First-principles data

formula & space group & experiment & functional & modulus of rigidity [GPa] & Young modulus [GPa] & Poisson's ratio (μ) & D$_{calc}$ [g/cm3] & bulk modulus of elasticity [GPa] & universal anisotropy factor A$_U$ \\
\hline
Ti$_4$TaIr & No. 12 & - & DFT (r2SCAN) & 66.7 & 176 & 0.32 & 9.59 & 163 & 0.11 \\
MgPtAgZn & No. 216 & - & DFT (r2SCAN) & 31.8 & 87.8 & 0.38 & 10.5 & 123 & 7.5 \\
perovskite FeTiO$_3$ & - & FeTiO3 (ilmenite, R-3): density 4.7 g/cm³, bulk modulus 170 GPa & r2SCAN+U & 96.4 & 252 & 0.31 & 4.97 & 216 & 0.32 \\
Ca$_3$(BO$_3$)P & No. 194 & - & DFT (r2SCAN) & 48.8 & 119 & 0.22 & 2.66 & 69.4 & 0.38 \\
Hf2MoSi2 & P4/mbm & - & DFT (r2SCAN) & 118 & 292 & 0.23 & 10.2 & 182 & 0.24 \\
BaAg2HfS4 & I222 & - & r2SCAN+rVV10 & 14.3 & 38.6 & 0.35 & 5.56 & 41.7 & 0.60 \\
Sc$_4$Ni$_2$Cu$_3$ & No. 164 & - & DFT (r2SCAN) & 29.3 & 80.0 & 0.37 & 5.70 & 97.9 & 0.74 \\
Mn$_6$RuIr & No. 83 & - & DFT (r2SCAN) & 78.3 & 196 & 0.25 & 9.36 & 132 & 1.5 \\
Sc$_3$SbSe$_2$ & No. 15 & - & DFT (r2SCAN) & 46.0 & 116 & 0.26 & 5.20 & 79.5 & 1.1 \\
TiMnNiAl & F-43m & - & DFT (r2SCAN) & 120 & 297 & 0.24 & 6.30 & 188 & 0.01 \\
BaBi$_2$Ga$_2$O$_7$ & No. 5 & - & DFT (r2SCAN) & 22.3 & 56.3 & 0.26 & 6.25 & 34.4 & 0.76 \\
Au2InAlTe4 & I-4 & - & r2SCAN+rVV10 & 17.5 & 47.5 & 0.36 & 6.98 & 55.2 & 0.86 \\